First-principles data

When Ga2BAlN3As in Pm is calculated with hybrid DFT (HSE06) (remark: doubtful: the cell and its end members may not have kept one structure), the mixing energy relative to Ga3AlN3As and B3AlN3As in the Pm structure is -111.7 meV/atom.